Computed values

rutile TiO2 with 1 In for Ti and 1 interstitial H in 16 formula units (lowest arrangement found, stress-free, space group P1) was studied in PBEsol (remark: not checked against measurements; the rutile cell can't hold a distortion that may lower it), where its lowest zone-center optical phonon (49-atom cell, no LO-TO splitting) equals 52 cm-1 and its highest zone-center optical phonon (49-atom cell, no LO-TO splitting) equals 3276 cm-1.

an anatase-type TiO<sub>2</sub>–SnO<sub>2</sub> superlattice with (100) stacking (3 and 1 cation planes in turn, stress-free, space group Pmma) was studied in PBEsol (remark: not checked against measurements), where its lowest zone-center optical phonon (48-atom cell, no LO-TO splitting) equals 43 cm-1 and its highest zone-center optical phonon (48-atom cell, no LO-TO splitting) equals 837 cm-1.

Within PBEsol, a perovskite (BaTiO<sub>3</sub>)_8 cell with 1 O missing and Mg occupying 1 of the Ti positions (energetically most favorable arrangement found, stress-free monoclinic cell (Cm)) (remark: not checked against measurements) is found to have a lowest zone-center optical phonon (39-atom cell, no LO-TO splitting) of 92 cm-1 and a highest zone-center optical phonon (39-atom cell, no LO-TO splitting) of 852 cm-1.

a perovskite (BaZrO<sub>3</sub>)_8 cell with 1 O missing and Ca occupying 1 of the Zr positions (lowest-energy configuration found, zero stress, space group Pm) was studied in PBEsol (remark: not checked against measurements), where its lowest zone-center optical phonon (39-atom cell, no LO-TO splitting) equals 40 cm-1 and its highest zone-center optical phonon (39-atom cell, no LO-TO splitting) equals 794 cm-1.